Computed values

crystal, space group, system, theory, vacuum work function [eV]
B11 TiAu, P4/nmm, (110) surface, r²SCAN, 4.56
half-Heusler MgCuSn, -, (100) surface, r²SCAN, 4.06
Ca3Ga3Si2, Cmcm, (021) surface, r²SCAN, 2.63
rhombohedral Hf2NiAl3, R-3m, "(11-20) surface, no spin", r²SCAN, 4.34
orthorhombic Ba3Ag4Cd4, Immm, (112) surface, r²SCAN, 2.87
Mo2Be3B2, Cmmm, (151) surface, r²SCAN, 4.26
hexagonal YMoN2, P63/mmc, (10-10) surface, r²SCAN, 3.77
tetragonal Y4Mg3Zn, P4/mmm, (104) surface, r2SCAN+rVV10, 3.69